Computed values

## WSSe, sheet, +0.75% biaxial strain in its plane
Stillinger-Weber (force field) results
energy relative to the unstrained cell: 1.588 meV/atom
mean in-plane stress, positive in tension: 1.111 N/m

## zinc-blende gallium nitride, +2.4% biaxial strain in the (001) plane
CHGNet 0.3.0 (machine-learned potential) results
energy relative to the unstrained cell: 6.513 meV/atom
mean in-plane stress, positive in tension: 3.397 GPa

## marcasite-type ruthenium diarsenide, +1.6% biaxial strain in the (001) plane
MACE-MPA-0 (machine-learned potential) results
energy relative to the unstrained cell: 10.65 meV/atom
mean in-plane stress, positive in tension: 5.957 GPa

## ordered Mg₀.₅Zn₀.₅O (space group R3m, No. 160), -2.25% biaxial strain in the (10-10) plane, other dimensions held
DFT (PBEsol) results
energy relative to the unstrained cell: 12.27 meV/atom
mean in-plane stress, positive in tension: -7.384 GPa

## ordered Mg₂Ge₀.₅Si₀.₅O₄ (space group P3m1, No. 156), +1.5% biaxial strain in the (0001) plane
DFT-LDA results
energy relative to the unstrained cell: 3.290 meV/atom
mean in-plane stress, positive in tension: 3.271 GPa

## GeSi₂O₆ (space group C2, No. 5), +0.5% biaxial strain in the (100) plane
rigid-ion Morse (force field) results
energy relative to the unstrained cell: 0.137 meV/atom
mean in-plane stress, positive in tension: 0.339 GPa

## Mg₂TiSiO₆ (space group R3, No. 146), +1.6% biaxial strain in the (10-10) plane
rigid-ion Morse (force field) results
energy relative to the unstrained cell: 4.781 meV/atom
mean in-plane stress, positive in tension: 4.646 GPa

## PtPI, 2D form, +1% biaxial strain in its plane
DFT (PBEsol) results
energy relative to the unstrained cell: 1.817 meV/atom
mean in-plane stress, positive in tension: 0.772 N/m